Computed values

* gaseous V(OH)4, name: tetrahydroxovanadium: ωB97X-D3(BJ) shortest V-O distance (center to ligand) 1.769 Å, longest V-O distance (center to ligand) 1.781 Å, smallest O-V-O angle 102 degrees, largest O-V-O angle 113 degrees
* a 4-atom Rh cluster on monolayer 1T-PtSe2, unreacted with the surface: GGA-PBEsol (remark: the same calculation in r2SCAN+rVV10 missed its lab check; rests on an intact structure that is metastable against reacting with the surface; the flat form isn't level) energy of the heaped or upright form less the flat-lying form -0.46 eV
* Pt grown pseudomorphically on Ag(111): r²SCAN+rVV10 (remark: this method missed its lab check on wetting) energy per atom to add monolayer 1 from the unstrained bulk metal (negative if it wets) 0.26 eV, energy per atom to add monolayer 2 from the unstrained bulk metal 0.36 eV, energy per atom to add monolayer 3 from the unstrained bulk metal 0.00 eV, change in surface energy from the first monolayer, against the bulk metal 0.57 J/m², binding energy per atom of the first monolayer against free atoms (positive if bound) 5.85 eV, energy per atom to bury the first monolayer under the substrate's top layer -0.30 eV
* gas-phase dissociative electron attachment e⁻ + In(NHMe)3 → In(NHMe)2⁻ + NHMe: PBE0-D3(BJ)//ωB97X-D3(BJ) (remark: not checked against measurements) thermochemical threshold energy at 0 K 0.70 eV
* unsupported (110) nanosheet comprising 3 cationic layers of t-HfO2 (P42/nmc), indexed on a 3.6 × 3.6 × 5.2 Å cell, bare: r²SCAN+rVV10 (remark: not checked against measurements; the film left that phase as it relaxed, and what it became depends on the search) spacing between cation layers 1 and 2 (counted from the surface, mean of both faces) 2.714 Å
* β-Si3N4(0001) with 6.0 OH and 6.0 NH per nm², ordered monolayer of the silanetriol C11H26O4Si (O-H* + R-Si(OH)3 → O-Si(OH)2R* + H2O, R = 11-hydroxyundecyl), 2 molecules per nm², 1 per cell: rev-vdW-DF2 (remark: not checked against measurements; the silanes aren't cross-linked) reaction energy per molecule (from the uncoated surface and the gas, negative if favourable) -1.53 eV, reaction energy per area (from the uncoated surface and the gas, negative if favourable) -3.1 eV/nm²
* *CH3C(C)CH3 + *O → *CH3C(C)CH2 + *OH on Ru(0001): r²SCAN+rVV10//rev-vdW-DF2 (remark: not checked against measurements) reaction energy (each species adsorbed separately) 0.42 eV
* lone Sn atom on a substrate-free pristine 1T-TiS2 single layer, where it lands: r²SCAN+rVV10 (remark: the spin state depends on the k-mesh) Hirshfeld moment of Sn 0.01 μB, net spin moment 0.98 μB